{"formula": "GaAl2PAs2", "sg": "P3m1", "case": "at 4.5 GPa", "xc": "DFT (PBE)", "calculated bandgap [eV]": 1.22}
{"formula": "zinc-blende ZnTe", "case": "-0.75% biaxial strain in the (001) plane", "xc": "bond-order (force field)", "strain-induced change in total energy [meV/atom]": 0.664, "average in-plane stress (σxx + σyy)/2 (tensile > 0) [GPa]": -0.523}